When a (1 0 0)-oriented monoclinic Cd3(AsO4)2 surface (space group P21/c, #14) is calculated with r²SCAN+rVV10, the specific surface energy is 0.8 J m-2.

When an interstitial H atom (H_{i}) in cubic V2SiO7 (space group Pa-3, #205) is calculated with r2SCAN, the Eb of one added H atom is -0.09 eV, the effective volume of one added hydrogen atom is 0.4 Å3 and the change in total magnetization of the cell upon insertion of one H atom is 1 μB.

When a (10-13)-oriented hexagonal BaPdZn surface (space group P63/mmc, #194) is calculated with r2SCAN, the specific surface energy is 0.7 J m-2.

We ran r²SCAN+U, at the ground state's structure on orthorhombic SrAl2S4 (space group Cccm, #66) and found that its estimated depth of the Ce³⁺ 5d level below the conduction band edge is 1.86 eV.

We ran r2SCAN on tetragonal Mn2Fe (space group I4/mmm, #139) and found that its maximum on-site magnetic moment is 3.31 μB, its Js is 0.00 T, its abs((N_↑ − N_↓)/(N_↑ + N_↓)) at EF is 0.00 % and its energy advantage of parallel spin alignment over the best alternative arrangement is -152 meV per magnetic atom.

When a (1 0 1)-oriented orthorhombic BaAg2Te2 surface (space group Pnma, #62) is calculated with r²SCAN+rVV10, the specific surface energy is 0.6 J m-2.

When a (1 1 1)-oriented orthorhombic MgZr8 surface (space group Cmcm, #63) is calculated with PBEsol (remark: perhaps lowered by a distortion), the specific surface energy is 1.7 J m-2.

We ran r2SCAN on tetragonal Ti4MoN4 (space group I4/m, #87) and found that its net magnetic moment μ is 0.0 μB/atom.

We ran r2SCAN on kyanite (Al2SiO5) (space group P-1, #2) and found that its mass per unit volume is 3.67 g cm⁻³, its formation energy ΔEcp relative to the most competing phases is -6 meV per atom and its cohesive energy is 6.46 eV/atom. Experiment gives it a density of 3.62 g/cm³ (kyanite, specific gravity).

When trigonal InGeSe3 (space group P-31m, #162) is calculated with rev-vdW-DF2, the mass per unit volume is 5.45 g cm⁻³ and the formation energy ΔEcp relative to the most competing phases is -30 meV per atom.

When In2V2O7 (space group Fd-3m) is calculated with r²SCAN+U, the bulk elastic modulus is 216 GPa.

When monoclinic KFeMo2O8 (space group C2/c, #15) is calculated with r²SCAN+U, the G-modulus is 13 GPa and the E is 34 GPa.